First-principles data

- Co₂Al₄O₉ (No. 165), temperature: 300: DFT-r2SCAN κL along c at 300 K (r2SCAN-BTE) 34.18 W/(m·K)
- MgBeTe₂ (No. 122), temperature: 300: r2SCAN+rVV10 κL along c at 300 K (r2SCAN-BTE) 14.21 W/(m·K)